{"formula": "AuSbAs", "sg": "P2₁3", "xc": "r²SCAN", "magnetic moment [μB/atom]": 0.00}